Simulation summary

With r2SCAN with semicore states, we obtain for a Zn atom (bonded to 4 O at 1.87 to 2.12 Å) in amorphous InGaZnO4 quenched at 270 K/ps (pristine structure from quench run 6) (remark: such values missed their lab check; a learned potential made the glass; the sign means little, as η is near 1) a ⁶⁷Zn quadrupole coupling constant (C_Q) of -32.3 MHz.